First-principles data

[DD-RSH-CAM] Al7 B1 N8 in Cm, No. 8, Re on the Al site, alloy with ordered site occupancy, 4b crystallographic site with 4 adjacent nitrogen atoms, 1.90 Å away on average: distance from the Re atom to its nearest neighbour, N (charge +4) = 1.75 Å, displacement of the Re atom from the lattice site (charge +4) = 0.13 Å, distance from the Re atom to its nearest neighbour, N (charge +3) = 1.79 Å, displacement of the Re atom from the lattice site (charge +3) = 0.14 Å, distance from the Re atom to its nearest neighbour, N (charge +2) = 1.82 Å, displacement of the Re atom from the lattice site (charge +2) = 0.21 Å